At the DFT (PBEsol) level, monoclinic Nb$_2$Te$_3$ in C2/m, No. 12 shows a lattice constant a of 14.86 angstrom, a unit-cell parameter b of 3.637 angstrom, a unit-cell edge length c of 10.49 angstrom, a density ρ of 8.047 g/cm³, an average nearest-neighbour interatomic distance of 2.766 angstrom and an interaxial angle β in the conventional cell of 124.1 °.

At the hybrid DFT (HSE06) level, substitutional manganese on the ruthenium site (Mn$_{\mathrm{Ru}}$) in monoclinic OsRuP$_4$ in P2/m, No. 10 (substitution level 1/8) shows a lattice constant a of 5.084 angstrom, a unit-cell parameter b of 2.879 angstrom, a unit-cell edge length c of 5.883 angstrom, an average bond length at the dopant site (6 nearest neighbors) of 2.321 angstrom and a relative variation of the volume per atom of -0.401 %.

At the hybrid DFT (HSE06) level, substitutional selenium on the silicon site (Se$_{\mathrm{Si}}$) in magnesium metasilicate post-perovskite (25% Se-doped) shows a lattice constant a of 2.775 angstrom, a unit-cell parameter b of 9.227 angstrom, a unit-cell edge length c of 6.826 angstrom, an average bond length at the dopant site (6 nearest neighbors) of 2.002 angstrom and a relative variation of the volume per atom of 8.056 %.

According to DFT (PBEsol), substitutional gold on the platinum site (Au$_{\mathrm{Pt}}$) (site 2 of 5) in tetragonal V$_3$FePt$_{12}$ in P4/mmm, No. 123 (4.17% Au-doped) has a lattice constant a of 3.871 angstrom, a unit-cell edge length c of 15.49 angstrom, an average bond length at the dopant site (12 nearest neighbors) of 2.759 angstrom and a relative variation of the volume per atom of 0.437 %.

At the DFT (r2SCAN) level, MgSc2HfN4 in P2/m shows a lattice constant a of 5.463 angstrom, a unit-cell parameter b of 3.182 angstrom and a unit-cell edge length c of 5.479 angstrom.

At the DFT (r2SCAN) level, trigonal Sc$_3$RuCo$_2$Ga$_3$ in P31m, No. 157 shows a lattice constant a of 7.082 angstrom and a unit-cell edge length c of 3.264 angstrom.

At the DFT (PBEsol) level, a (100) film of Lu2Ni2In (about 7 Å thick) shows a lattice constant a of 3.502 angstrom, a unit-cell parameter b of 7.193 angstrom, an average nearest-neighbour interatomic distance of 2.576 angstrom and a thickness d from the bottommost to the topmost atom of 5.918 angstrom.

According to DFT (r2SCAN), Cd substituting for Y in scheelite-type YVO4 in I41/a (1 in 4) has a lattice constant a of 5.029 angstrom, a unit-cell edge length c of 11.24 angstrom, an average bond length at the dopant site (8 nearest neighbors) of 2.406 angstrom and a relative variation of the volume per atom of 0.324 %.

According to DFT (r2SCAN), N substituting for O (4-fold site) in BaCaCuBiO5 in P4mm (1 in 20) has a lattice constant a of 3.993 angstrom, a unit-cell edge length c of 8.573 angstrom, an average bond length at the dopant site (2 nearest neighbors) of 2.086 angstrom and a relative variation of the volume per atom of -0.593 %.

According to DFT (r2SCAN), Ba2TlPCl2 in P-6m2 has a lattice constant a of 4.498 angstrom and a unit-cell edge length c of 11.93 angstrom.

According to DFT (r2SCAN), Mg substituting for Ag in Au5Ag in Cmmm (1 in 6) has a lattice constant a of 4.107 angstrom, a unit-cell parameter b of 12.64 angstrom, a unit-cell edge length c of 4.037 angstrom, an average bond length at the dopant site (12 nearest neighbors) of 2.887 angstrom and a relative variation of the volume per atom of -0.074 %.

According to DFT (r2SCAN), substitutional platinum on the palladium site (Pt$_{\mathrm{Pd}}$) in tetragonal La$_2$Pd$_2$Pb in P4/mbm, No. 127 (substitution level 1/12) has a lattice constant a of 8.044 angstrom, a unit-cell edge length c of 3.913 angstrom, an average bond length at the dopant site (9 nearest neighbors) of 3.082 angstrom and a relative variation of the volume per atom of 0.026 %.

At the DFT (r2SCAN) level, orthorhombic BaMgAuGa$_2$ in Imm2, No. 44 shows a lattice constant a of 4.458 angstrom, a unit-cell parameter b of 4.627 angstrom, a unit-cell edge length c of 11.47 angstrom, a density ρ of 6.994 g/cm³, an average nearest-neighbour interatomic distance of 2.852 angstrom and a shortest interatomic contact of 2.691 angstrom.

At the r²SCAN+rVV10 level, monoclinic MnSnSe$_4$ in P2/m, No. 10 shows a lattice constant a of 6.401 angstrom, a unit-cell parameter b of 3.710 angstrom, a unit-cell edge length c of 6.430 angstrom, a density ρ of 5.615 g/cm³, an average nearest-neighbour interatomic distance of 2.549 angstrom and an interaxial angle β in the conventional cell of 108.6 °.

According to DFT (r2SCAN), LiVN2 in I-42d has a lattice constant a of 4.635 angstrom and a unit-cell edge length c of 8.372 angstrom.

At the DFT (r2SCAN) level, substitutional iridium on the platinum site (Ir$_{\mathrm{Pt}}$) (6-fold site) in hexagonal SrPt$_4$B in P6/mmm, No. 191 (substitution level 1/24) shows a lattice constant a of 5.545 angstrom, a unit-cell edge length c of 7.536 angstrom, an average bond length at the dopant site (6 nearest neighbors) of 2.812 angstrom and a relative variation of the volume per atom of 0.041 %.